Calculated properties

| Compound | System | Theory | Remark | d_C–O of the adsorbed species [Å] |
|---|---|---|---|---|
| Rh(Me-amd)(CO) adsorbed on Si-terminated MnP-type RhSi(011) (axes b < a < c) precovered with 15.2 Si per nm² | 1.58 nm² cell, Me-amd: N,N'-dimethylacetamidinate | rev-vdW-DF2 | the surface itself rearranges; an adsorbed state may be short-lived | 1.15 |